crystal; space group; functional; remark; result
Mg3 S3 Te1 Zn1; #6; rMS-RPBEl; doubtful: the cell isn't fully relaxed; formation energy per atom -1.13 eV/atom
Ag1 Mg1 O4 Sb1; #82; r2SCAN; doubtful; hole conductivity effective mass (directional harmonic mean) 4.856 mₑ
cubic dititanium carbide; -; PBEsol; -; "electron-phonon mass enhancement parameter λ 0.147; mean free path of electrons at 300 K 11.43 nm"
Pd2AuZn3; P4/mmm; PBEsol; without LO-TO splitting; top zone-centre optical mode 207 1/cm